Simulation summary

At the r2SCAN meta-GGA level, CsNa2BO3 [Pmmn] shows a Pugh's ratio B/G of 2.10, a longitudinal speed of sound of 4.74 km/s, a transverse wave speed cT of 2.56 km/s, an average sound velocity of 2.85 km/s, a characteristic Debye temperature Θ of 350 K and a minimum lattice thermal conductivity of 0.93 W m⁻¹ K⁻¹. According to r2SCAN meta-GGA, La2IrPt3Sb4 [P-4m2] has a first-neighbor distance r(Pt–Sb) of 2.61 Å, a first-neighbor distance r(Ir–Sb) of 2.68 Å and a first-neighbor distance r(La–Ir) of 3.40 Å.